PdLi2O2 in P-4m2, #115 was studied in hybrid DFT (HSE06), where its theoretical minimum vertical gap between the valence and conduction bands equals 1.75 eV.

Within DFT (r2SCAN), SiPN3 in C2/m, #12 is found to have a theoretical minimum vertical gap between the valence and conduction bands of 2.88 eV.

SrBaS2 in R-3m, #166 was studied in r2SCANh, where its theoretical minimum vertical gap between the valence and conduction bands equals 3.56 eV, its theoretical density equals 3.97 g cm⁻³ and its formation energy ΔE_cp relative to the most competing phases equals 14 meV atom⁻¹.

Within hybrid DFT (HSE06), Hf2N2Se in P-3m1, #164 is found to have a theoretical minimum vertical gap between the valence and conduction bands of 2.83 eV.